Compound & Symmetry & Functional & Remark & CBM effective mass [m_e] \\
\hline
Fr2KYBr6 & Fm-3m & r²SCAN+SOC & doubtful & 0.78 \\